At the r2SCAN level, the (100) surface of Fe7Sn8 [P2/m] (ending in half a plane of Fe over Sn) shows a moment within spheres of topmost atoms (Fe) of 2.92 μB.